DFT results

Q: What does r2SCAN+U shifted to the HSE06 gap give for CrTa2O5N (space group No. 8)?
A: The direct absorption onset at α = 1 μm⁻¹ is 3.57 eV, the calculated blueshift of the absorption onset from the bandgap is 0.36 eV, the direct absorption onset at α = 10 μm⁻¹ is 3.91 eV, the absorption coefficient at 589 nm from direct transitions is 0.00 per μm and the theoretical maximum power conversion efficiency of a 0.5 μm thick solar cell from direct absorption is 1.2 %.

Task: estimate the r2SCAN shifted to the HSE06 gap result for Ra2Sc2O5 (space group Pbam).
Answer: direct absorption onset at α = 1 μm⁻¹ 4.64 eV, calculated blueshift of the absorption onset from the bandgap 0.63 eV, direct absorption onset at α = 10 μm⁻¹ 5.20 eV, absorption coefficient at 589 nm from direct transitions 0.00 per μm and theoretical maximum power conversion efficiency of a 0.5 μm thick solar cell from direct absorption 0.0 %